rVV10 gives V2S3Te in P3m1 a wavenumber of the lowest-lying optical phonon at the Brillouin zone centre (negative if imaginary) of 24.01 cm^-1.
r²SCAN predicts that ZrTe2 in Fd-3m has a wavenumber of the lowest-lying optical phonon at the Brillouin zone centre (negative if imaginary) of 56.66 cm^-1.
GGA-PBEsol predicts that K2O2Pd in Cmc21 has a wavenumber of the lowest-lying optical phonon at the Brillouin zone centre (negative if imaginary) of 22.65 cm^-1.
LDA predicts that BaF2Sr in R-3m has a wavenumber of the lowest-lying optical phonon at the Brillouin zone centre (negative if imaginary) of 72.01 cm^-1.
PET-OMat-S+D3(BJ) (machine-learned potential) gives H6K2Sn in P-3m1 a wavenumber of the lowest-lying optical phonon at the Brillouin zone centre (negative if imaginary) of 104.3 cm^-1.
SevenNet-l3i5 (machine-learned potential) gives Al3Ga4P3Sb4 in R3m (shear strain of +6.75% between the [0001] and [1-100] directions) a wavenumber of the lowest-lying optical phonon at the Brillouin zone centre (negative if imaginary) of 29.13 cm^-1.
GGA-PBEsol gives NRuW in C2/m a wavenumber of the lowest-lying optical phonon at the Brillouin zone centre (negative if imaginary) of 122.5 cm^-1.
vdW-DF2 gives L21 AlCo2Mn a wavenumber of the lowest-lying optical phonon at the Brillouin zone centre (negative if imaginary) of 220.8 cm^-1.
LDA gives CaF6Sn in P312 (at 4 GPa) a wavenumber of the lowest-lying optical phonon at the Brillouin zone centre (negative if imaginary) of 59.14 cm^-1, a mean electronic dielectric constant ε∞ of 2.319, a n_avg (long-wavelength limit, mean over directions) of 1.523 and a birefringence n∥ − n⊥ relative to the optic axis of 0.026.
SevenNet-l3i5 (machine-learned potential) predicts that GeTe2 in P-3m1 (lattice parameters set to PtTe2 values) has a wavenumber of the lowest-lying optical phonon at the Brillouin zone centre (negative if imaginary) of 57.91 cm^-1.
r²SCAN predicts that C5HfNb2Si2 in R3m has a wavenumber of the lowest-lying optical phonon at the Brillouin zone centre (negative if imaginary) of 42.65 cm^-1.
PET-OMat-S (machine-learned potential) predicts that As2TiZr in R-3m has a wavenumber of the lowest-lying optical phonon at the Brillouin zone centre (negative if imaginary) of 79.39 cm^-1.
GGA-PBEsol gives Ge3Si7 in R3m ((0001) in-plane biaxial strain of +1.5%, no out-of-plane cell relaxation) a wavenumber of the lowest-lying optical phonon at the Brillouin zone centre (negative if imaginary) of 61.06 cm^-1.
LDA predicts that SSeSnSr in Pmm2 has a wavenumber of the lowest-lying optical phonon at the Brillouin zone centre (negative if imaginary) of 41.76 cm^-1.
HSE06+D3(BJ) predicts that Te2Ti3 in I4/mmm has a wavenumber of the lowest-lying optical phonon at the Brillouin zone centre (negative if imaginary) of 77.35 cm^-1.
PET-MAD-S 1.6 (machine-learned potential) gives Al4As2NP in P-42m (biaxially strained by -1% in the (001) plane) a wavenumber of the lowest-lying optical phonon at the Brillouin zone centre (negative if imaginary) of 120.3 cm^-1.
Experiment gives HgTe (F-43m) a thermal conductivity of 2 W/(m K) (298 K, undoped). Experiment gives unstrained HgTe (F-43m) a thermal conductivity of 0.02 W/(cm K). Experiment gives unstrained HgTe (sphalerite, F-43m) a thermal conductivity of 2 W/(m K) (300 K). GGA-PBEsol gives HgTe in F-43m (biaxially strained by -2.4% in the (001) plane) a wavenumber of the lowest-lying optical phonon at the Brillouin zone centre (negative if imaginary) of 111.2 cm^-1, a κl,avg (300 K) of 1.871 W/m-K, an in-plane (⊥ c) lattice thermal conductivity at 300 K of 1.818 W/m-K, a phonon thermal conductivity along the c-axis at 300 K of 1.976 W/m-K and an isotropic average of the lattice thermal conductivity tensor at 300 K in the absence of isotopic disorder of 1.880 W/m-K.
HSE predicts that BiO4V in I41/a (lattice parameters set to InVO4 values) has a wavenumber of the lowest-lying optical phonon at the Brillouin zone centre (negative if imaginary) of 82.85 cm^-1.
r²SCAN gives Ba3Nb2O9Sr in P-3m1 (biaxially strained by -1.5% in the (10-10) plane) a wavenumber of the lowest-lying optical phonon at the Brillouin zone centre (negative if imaginary) of -103.1 cm^-1.
rVV10 predicts that F6O2Rh in P-1 (at 4 GPa) has a wavenumber of the lowest-lying optical phonon at the Brillouin zone centre (negative if imaginary) of 104.2 cm^-1.
GGA-PBEsol predicts that CsF6Fe in R-3m has a wavenumber of the lowest-lying optical phonon at the Brillouin zone centre (negative if imaginary) of -43.71 cm^-1.
r²SCAN gives BaNiO3 in P63mc (-1.5% uniaxial strain along [11-20]) (remark: doubtful) a wavenumber of the lowest-lying optical phonon at the Brillouin zone centre (negative if imaginary) of 33.28 cm^-1, a mean electronic dielectric constant ε∞ of 5.596 and a n_avg (long-wavelength limit, mean over directions) of 2.365.
r2SCAN+rVV10 predicts that α-SeSn (+1.6% uniaxial deformation along [100], cell otherwise fixed) has a wavenumber of the lowest-lying optical phonon at the Brillouin zone centre (negative if imaginary) of 30.30 cm^-1.
MACE-MPA-0 (machine-learned potential) gives CaS5Ti2 in C2 a wavenumber of the lowest-lying optical phonon at the Brillouin zone centre (negative if imaginary) of -64.25 cm^-1.